Compound & Case & Method & Remark & Initial-state contribution to the In 1s binding energy shift from the average over In atoms in the defect-free film [eV] & Change in the atom's initial-state In 1s binding energy on introducing the defect [eV] \\
\hline
InGaZnO₄ in the amorphous state & In atom (bonded to 6 O; to 5 O without the defect; 3.55 Å from the defect) at an O vacancy (charge +2; the missing O was bonded to 2 In and 1 Zn; nearest metals In at 2.2 Å, Ga at 2.4 Å, Zn at 2.7 Å, Ga at 3.0 Å and In at 3.0 Å) & r2SCAN & not checked against measurements; a learned potential made the glass; without the cell's charged background, about 0.2 eV higher per unit of positive charge; with the core hole its sign may differ & -0.40 & 0.00 \\